First-principles data

According to r²SCAN, CsLiP2O6 [Fdd2] has a hole mass (along a) of 26 m_e and a hole mass (along b) of 35 m_e.

At the r²SCAN level, La5In2 [C2/c] shows an electrons per atom (filled shells, In 5p) of 2.1 and a band centre from the Fermi level (filled shells, In 5p) of -1.31 eV.

At the HSE06 level, Eu2Ge2Se5 [P21/c] shows a computed least direct gap of 1.42 eV.

At the r²SCAN level, NaH3Se2O6 [P21/c] shows a mean Bader charge (Na) of 0.90 e, a mean Bader charge (H) of 0.65 e, a mean Bader charge (Se) of 2.09 e and a mean Bader charge (O) of -1.17 e.

At the r²SCAN level, MgPd2Au [Fm-3m] shows a mean Bader basin volume (Mg) of 5.6 Å³, a mean Bader basin volume (Pd) of 19.3 Å³ and a mean Bader basin volume (Au) of 19.7 Å³.

At the r²SCAN level, Ca3MgAg8 [R3m] shows a plasma frequency of 4.76 eV, a rms Fermi velocity of 6.32 ×10⁵ m/s, a resistivity times mean free path of 15.0 ×10⁻¹⁶ Ω m², a lowest plasma frequency of 4.47 eV, a highest plasma frequency of 5.29 eV and a resistivity times mean free path along best axis of 12.8 ×10⁻¹⁶ Ω m².

According to r²SCAN, Ca2Ni2Rh [Immm] has an electrons per atom (filled shells, Ni 3d) of 9.0, a band centre from the Fermi level (filled shells, Ni 3d) of -1.54 eV, an electrons per atom (filled shells, Rh 4d) of 8.7 and a band centre from the Fermi level (filled shells, Rh 4d) of -2.25 eV.

According to r2SCAN shifted to the HSE06 gap, Zn2Ta2O7 [C2/c] has an onset of direct absorption at 1 per μm of 5.68 eV, a computed onset above band gap of 0.23 eV, an onset of direct absorption at 10 per μm of 5.83 eV, a direct absorption at 589 nm of 0.00 per μm and an efficiency of an ideal solar cell 0.5 μm thick by direct absorption of 0.0 %.